DFT results

## the gas-phase ligand exchange WF6 + AlH(CH3)2 → WHF5 + Al(CH3)2F
ωB97M-V//ωB97X-D3(BJ) results
remark: not checked against measurements
transition-state enthalpy at 298 K (relative to the separated reactants, singlet path, step 1 of 2): 1.9 kJ/mol

## the gas-phase ligand exchange Cu(acac)2 + AlH3 → CuH(acac) + AlH2(acac), acac: acetylacetonate
r2SCAN-D4//ωB97X-D3(BJ) results
remark: not checked against measurements; a far lower saddle may exist
transition-state enthalpy at 298 K (relative to the separated reactants, doublet path, step 1 of 2): -110.6 kJ/mol

## the gas-phase ligand exchange WF6 + Al(N(CH3)2)3 → W(N(CH3)2)F5 + Al(N(CH3)2)2F
r2SCAN-D4//ωB97X-D3(BJ) results
remark: not checked against measurements
transition-state enthalpy at 298 K (relative to the separated reactants, singlet path, step 2 of 2): -103.2 kJ/mol

## gas-phase ligand exchange Ru(dmpd)2 + Al(CH3)3 → Ru(dmpd)(CH3) + Al(dmpd)(CH3)2, dmpd: 2,4-dimethylpentadienyl
ωB97M-V//ωB97X-D3(BJ) results
remark: not checked against measurements
transition-state enthalpy at 298 K (relative to the separated reactants, singlet path, step 1 of 2): 52.9 kJ/mol

## the gas-phase oxidative addition Mo(CH2CHCH2)Cp(CO) + SiH2Cl2 → MoH(CH2CHCH2)(SiHCl2)Cp(CO)
PW6B95-D3(BJ)//ωB97X-D3(BJ) results
remark: the same calculation in ωB97M-V missed its lab check on activation energies
transition-state enthalpy at 298 K (relative to the separated reactants, singlet path, step 2 of 2): -1.5 kJ/mol

## gas-phase oxidative addition of N2H4 to MoCl4 to form Mo(NH2)2Cl4
CCSD(T)//ωB97X-D3(BJ) results
remark: the same calculation in ωB97M-V missed its lab check on activation energies; its basis overbinds saddles with such heavy atoms, so the barrier is probably too low
transition-state enthalpy at 298 K (relative to the separated reactants, triplet path, step 2 of 2): 40.2 kJ/mol

## the gas-phase silylation Ir(acac)(CO)2 + SiH2Cl2 → Ir(SiHCl2)(CO)2 + Hacac, Hacac: acetylacetone (enol), acac: acetylacetonate
PW6B95-D3(BJ)//ωB97X-D3(BJ) results
remark: not checked against measurements
transition-state enthalpy at 298 K (relative to the separated reactants, singlet path, step 2 of 2): 94.9 kJ/mol

## gas-phase ligand exchange Ru(EtCp)(dmpd) + AlH3 → RuH(EtCp) + AlH2(dmpd), dmpd: 2,4-dimethylpentadienyl
ωB97M-V//ωB97X-D3(BJ) results
remark: not checked against measurements; one step's saddle wasn't found in DFT
transition-state enthalpy at 298 K (relative to the separated reactants, singlet path, step 1 of 2): 14.3 kJ/mol

## gas-phase ligand exchange Ni(CH2CHCH2)Cp + AlI3 → NiCpI + Al(CH2CHCH2)I2
PBE0-D3(BJ)//ωB97X-D3(BJ) results
remark: not checked against measurements; spin-contaminated
transition-state enthalpy at 298 K (relative to the separated reactants, singlet path, step 1 of 2): -35.4 kJ/mol

## NbBr5 + N2H4 → Nb(NH2NH)Br4 + HBr (gas-phase protonolysis)
ωB97M-V//ωB97X-D3(BJ) results
remark: this method missed its lab check on activation energies
transition-state enthalpy at 298 K (relative to the separated reactants, singlet path, step 2 of 2): -48.3 kJ/mol

## the gas-phase reaction Hf(CH3O)(MeCp)2(CH3) + cyclo[NHSiH2NHSiH2] → Hf(NHSiH2NHSiH2OCH3)(MeCp)2(CH3), second reactant: a molecular model of a silazane ring of two Si; surface modeled: silicon nitride
PW6B95-D3(BJ)//ωB97X-D3(BJ) results
remark: not checked against measurements; a structure keeps a stray imaginary mode
transition-state enthalpy at 298 K (relative to the separated reactants, singlet path, step 2 of 2): -69.2 kJ/mol

## the gas-phase ligand exchange SiH2Cl2 + Al(N(CH3)2)3 → SiHCl2N(CH3)2 + AlH(N(CH3)2)2
ωB97M-V//ωB97X-D3(BJ) results
remark: not checked against measurements; a lower saddle may exist
transition-state enthalpy at 298 K (relative to the separated reactants, singlet path, step 2 of 2): -14.0 kJ/mol

## gas-phase oxidative addition of H2 to Ru(CH2CHCH2)2 to form RuH2(CH2CHCH2)2
r2SCAN-D4//ωB97X-D3(BJ) results
remark: the same calculation in ωB97M-V missed its lab check on activation energies
transition-state enthalpy at 298 K (relative to the separated reactants, singlet path, step 2 of 2): -77.4 kJ/mol

## gas-phase reaction Mo(MeCp)(CO)2(NO) + Si(NH2)4 → Mo(NH2)(CO)2(NO) + Si(NH2)3(cyclo[C(CH3)CHCHCHCH]), second reactant: a molecular model of an amino group; surface modeled: silicon nitride
PBE0-D3(BJ)//ωB97X-D3(BJ) results
remark: not checked against measurements; another of the model's groups binds in the highest saddle, which may lie too low
transition-state enthalpy at 298 K (relative to the separated reactants, singlet path, step 2 of 2): 136.9 kJ/mol

## bimolecular gas-phase addition step HCHO + MoO2Br2 → Mo(HCOO)(OH)Br2
ωB97M-V//ωB97X-D3(BJ) results
remark: not checked against measurements
transition-state enthalpy at 298 K (relative to the separated reactants, triplet path, step 1 of 2): 217.5 kJ/mol

## gas-phase ligand exchange Cu(Me-amd) + AlH3 → CuH + AlH2(Me-amd), Me-amd: N,N'-dimethylacetamidinate
PW6B95-D3(BJ)//ωB97X-D3(BJ) results
remark: not checked against measurements
transition-state enthalpy at 298 K (relative to the separated reactants, singlet path, step 2 of 2): -225.5 kJ/mol

## gas-phase ligand-exchange reaction MoOCl4 + AlH3 → MoH(O)Cl3 + AlH2Cl
CCSD(T)//ωB97X-D3(BJ) (ωB97X-V for some structures) results
remark: not checked against measurements; its basis overbinds saddles with such heavy atoms, so the barrier is probably too low
transition-state enthalpy at 298 K (relative to the separated reactants, singlet path, step 2 of 2): -95.9 kJ/mol

## gas-phase ligand exchange MoCp(CO)2(NO) + AlH3 → MoH(CO)2(NO) + AlH2Cp
PBE0-D3(BJ)//ωB97X-D3(BJ) results
remark: not checked against measurements; one step's saddle wasn't found in DFT
transition-state enthalpy at 298 K (relative to the separated reactants, singlet path, step 1 of 2): 21.7 kJ/mol

## gas-phase ligand-exchange reaction RhCl3 + BH3 → RhHCl2 + BH2Cl
r2SCAN-D4//ωB97X-D3(BJ) results
remark: not checked against measurements; a ground state's spin is unsure; part of the path wasn't followed, so the barrier may be higher
transition-state enthalpy at 298 K (relative to the separated reactants, singlet path, step 1 of 2): -151.5 kJ/mol

## gas-phase ligand exchange Ru(C2H5)Cp(CO)2 + AlH3 → RuH(C2H5)(CO)2 + AlH2Cp
PW6B95-D3(BJ)//ωB97X-D3(BJ) results
remark: not checked against measurements
transition-state enthalpy at 298 K (relative to the separated reactants, singlet path, step 1 of 2): 35.7 kJ/mol

## the gas-phase ligand exchange WF6 + AlCl3 → WClF5 + AlCl2F
PW6B95-D3(BJ)//ωB97X-D3(BJ) results
remark: not checked against measurements; a lower saddle may exist
transition-state enthalpy at 298 K (relative to the separated reactants, singlet path, step 2 of 2): 22.0 kJ/mol

## gas-phase oxidative addition of H2 to Co(CH2CHCH2)(CO)2 to form CoH2(CH2CHCH2)(CO)2
PW6B95-D3(BJ)//ωB97X-D3(BJ) results
remark: the same calculation in ωB97M-V missed its lab check on activation energies
transition-state enthalpy at 298 K (relative to the separated reactants, singlet path, step 2 of 2): 42.2 kJ/mol

## gas-phase ligand exchange MoHCp(CO)3 + AlH3 → MoH2(CO)3 + AlH2Cp
ωB97M-V//ωB97X-D3(BJ) results
remark: not checked against measurements
transition-state enthalpy at 298 K (relative to the separated reactants, singlet path, step 1 of 2): 79.7 kJ/mol

## gas-phase ligand exchange Ni(CH2CHCH2)Cp + AlCl3 → NiCpCl + Al(CH2CHCH2)Cl2
ωB97M-V//ωB97X-D3(BJ) results
remark: not checked against measurements; spin-contaminated
transition-state enthalpy at 298 K (relative to the separated reactants, singlet path, step 1 of 2): -34.4 kJ/mol

## gas-phase oxidative addition of H2 to RhCl(CO)2 to form RhH2Cl(CO)2
PBE0-D3(BJ)//ωB97X-D3(BJ) results
remark: the same calculation in ωB97M-V missed its lab check on activation energies
transition-state enthalpy at 298 K (relative to the separated reactants, singlet path, step 2 of 2): -30.6 kJ/mol

## gas-phase ligand exchange Rh(hfac)(CO)2 + Al(CH3)3 → Rh(CH3)(CO)2 + Al(hfac)(CH3)2, hfac: hexafluoroacetylacetonate
ωB97M-V//ωB97X-D3(BJ) results
remark: not checked against measurements; one step's saddle wasn't found in DFT
transition-state enthalpy at 298 K (relative to the separated reactants, singlet path, step 1 of 2): -18.7 kJ/mol

## the gas-phase oxidative addition RhCl(PF3) + SiH2Cl2 → Rh(SiH2Cl)Cl2(PF3)
PW6B95-D3(BJ)//ωB97X-D3(BJ) results
remark: the same calculation in ωB97M-V missed its lab check on activation energies
transition-state enthalpy at 298 K (relative to the separated reactants, singlet path, step 2 of 2): -90.5 kJ/mol

## gas-phase silylation Pt(acac)2 + SiH4 → Pt(SiH3)(acac) + Hacac, Hacac: acetylacetone (enol), acac: acetylacetonate
PBE0-D3(BJ)//ωB97X-D3(BJ) results
remark: not checked against measurements; a far lower saddle may exist
transition-state enthalpy at 298 K (relative to the separated reactants, singlet path, step 1 of 2): 105.0 kJ/mol

## gas-phase reaction HfCpCl3 + cyclo[OSiH2OSiH2OSiH2OSiH2] → Hf(OSiH2OSiH2OSiH2OSiH2Cl)CpCl2, second reactant: a molecular model of a siloxane ring of four Si; surface modeled: silica
PW6B95-D3(BJ)//ωB97X-D3(BJ) results
remark: not checked against measurements; part of the path wasn't followed, so the barrier may be higher
transition-state enthalpy at 298 K (relative to the separated reactants, singlet path): 47.2 kJ/mol

## gas-phase oxidative addition of N2H4 to Pt(CH3)2 to form Pt(CH3)2(NH2)2
CCSD(T)//ωB97X-D3(BJ) results
remark: the same calculation in ωB97M-V missed its lab check on activation energies; spin-contaminated; its basis overbinds saddles with such heavy atoms, so the barrier is probably too low
transition-state enthalpy at 298 K (relative to the separated reactants, singlet path, step 2 of 2): 29.9 kJ/mol

## gas-phase oxidative addition of H2 to Ni(CO)3 to form NiH2(CO)3
PBE0-D3(BJ)//ωB97X-D3(BJ) results
remark: the same calculation in ωB97M-V missed its lab check on activation energies
transition-state enthalpy at 298 K (relative to the separated reactants, singlet path, step 2 of 2): 141.7 kJ/mol

## the gas-phase ligand exchange WF6 + Al(CH3)2Cl → WClF5 + Al(CH3)2F
r2SCAN-D4//ωB97X-D3(BJ) results
remark: not checked against measurements
transition-state enthalpy at 298 K (relative to the separated reactants, singlet path, step 1 of 2): -3.5 kJ/mol